Calculations on gaseous Cr(PF3)2 (name: bis(trifluorophosphine)chromium) with ωB97M-V//ωB97X-D3(BJ) (remark: not checked against measurements) yield an IE_v of 6.70 eV, an ionization energy (adiabatic) of 5.46 eV, a VEA of 1.13 eV, an EA (adiabatic) of 1.33 eV and a vertical detachment energy (VDE) of the anion of 1.50 eV.
Calculations on gaseous GeF(dmamp) (name: (1-dimethylamino-2-methyl-2-propoxo)fluorogermanium) with r²SCAN-D4//ωB97X-D3(BJ) (remark: not checked against measurements) yield an IE_v of 8.42 eV and an ionization energy (adiabatic) of 7.88 eV.
With ωB97M-V//ωB97X-D3(BJ), we obtain for gaseous IrCl(OH) (name: chloro(hydroxo)iridium) (remark: not checked against measurements; not a one-electron transition, so may not be a spectrum's first strong band) an IE_v of 9.74 eV.
With CCSD(T)//ωB97X-D3(BJ), we obtain for gaseous GeCl(NH2)3 (name: triaminochlorogermane) (remark: not checked against measurements) an IE_v of 10.08 eV, an ionization energy (adiabatic) of 9.10 eV, an EA (adiabatic) of 0.01 eV and a vertical detachment energy (VDE) of the anion of 2.26 eV.
Calculations on gaseous (CH2SiH2)3 (name: 1,3,5-trisilacyclohexane) with ωB97M-V//ωB97X-D3(BJ) yield an IE_v of 10.28 eV and an ionization energy (adiabatic) of 9.37 eV.
Calculations on gaseous SnCl2 (name: tin dichloride) with r²SCAN-D4//ωB97X-D3(BJ) (remark: not checked against measurements) yield an IE_v of 10.02 eV, an ionization energy (adiabatic) of 9.82 eV, a VEA of 1.42 eV, an EA (adiabatic) of 1.65 eV and a vertical detachment energy (VDE) of the anion of 1.77 eV.
With r²SCAN-D4//ωB97X-D3(BJ), we obtain for gaseous SiMe3(NEt2) (name: (diethylamino)trimethylsilane) (remark: not checked against measurements) an IE_v of 7.42 eV and an ionization energy (adiabatic) of 7.10 eV.
With r²SCAN-D4//ωB97X-D3(BJ), we obtain for gaseous SiH2(NCO) (name: dihydrido(isocyanato)silicon) (remark: not checked against measurements) an IE_v of 8.66 eV, an ionization energy (adiabatic) of 7.74 eV, a VEA of 1.09 eV, an EA (adiabatic) of 1.70 eV and a vertical detachment energy (VDE) of the anion of 2.32 eV.